Crystal, Case, Method, Remark, Result
atomic fluorine adsorbed on the AlN(10-10) surface with one NH2 on each topmost Al atom and one H on each topmost N atom, 1.08/nm² coverage, HSE06-D3//r²SCAN+rVV10, not checked against measurements, "E_ads (negative for stable adsorption) -2.27 eV; adsorption energy E_ads, with ½ E(F2) as the adsorbate reference -1.50 eV"
amorphous Si3N4 with 4.3 NH2 and 4.3 NH per nm², "reaction [C5HF6O2]* + Hf(NMe2)4 → NMe2* + [C5HF6O2]Hf(NMe2)3 (Hf(NMe2)4 = tetrakis(dimethylamido)hafnium) at a full inhibitor layer of hexafluoroacetylacetone (enol) (bound by Hhfac + NH2* → C5HO2F6* + NH3; 1.7 per nm²), less one molecule per cell,, 1.16 nm² cell", optB88-vdW//r²SCAN+rVV10, not checked against measurements; its edge-sharing tetrahedra may be unusually reactive; one patch of a glass that a learned potential made; the slab has a lower form, "reaction energy to the adsorbed products, relative to the separated reactants -2.11 eV; reaction energy from the separated reactants to the separated products -0.79 eV"
wz-GaN with a cation-site B concentration of 16.7%, "(0001) film with εxx = εyy = +1% in the film plane, one Ga40B8N48 SQS supercell, all dipoles reversed together via the layered hexagonal structure", r²SCAN+rVV10, -, Psp (half the switching charge along c) 139.9 μC cm⁻²; mean anion travel with respect to the cation sublattice 1.214 Å; effective charge per anion over the polarisation reversal path -2.99 e
zinc blende AlN with Mg on 8.33% of the cation sites and Hf on 8.33% of the cation sites, "stress-free, one quasi-random Al40Mg4Hf4N48 cell", r²SCAN+rVV10, not checked against measurements, total energy relative to the wurtzite structure 54.0 meV per formula unit
metathesis reaction Rh(CH2CHCH2)3 + BCl3 → Rh(CH2CHCH2)2Cl + BCl2CH2CHCH2 in the gas phase, -, PBE0-D3(BJ)//ωB97X-D3(BJ), not checked against measurements, 298 K enthalpy of the transition structure for elementary step 1 of 2 on the singlet PES relative to infinitely separated reactants -15.5 kJ mol⁻¹
"H-transfer step from adsorbed CH3NHC to the Ru(10-11) surface, CH3NHC* → CH2NHC* + H*", -, harmonic transition-state theory on r²SCAN+rVV10//rev-vdW-DF2, the same calculation in rev-vdW-DF2 missed its lab check on barriers, "log10 of the forward rate coefficient in s⁻¹ at 200 °C 5.5; log10 of the forward rate coefficient in s⁻¹ at 300 °C 6.8; log10 of the forward rate coefficient in s⁻¹ at 400 °C 7.7; log10 of the site-normalized backward rate constant in s⁻¹ at unit coverages, 300 °C 5.5"
the reaction TaCp(CO)3* → TaCp(CO)2* + CO* on Al-terminated Al3Ta(110), -, r²SCAN+rVV10//rev-vdW-DF2, the same calculation in rev-vdW-DF2 missed its lab check, forward activation barrier from the adsorbed reactant 1.31 eV
α-AlF3(01-12) at the pentacoordinated surface site, "reaction AlI2* + F* → Al vacancy + AlFI2(g) at a top Al atom (originally bonded to 5 F), A = 1.92 nm² per surface cell", ωB97M-V//r²SCAN+rVV10, not checked against measurements; a state may be metastable, E_des of the etch product 3.95 eV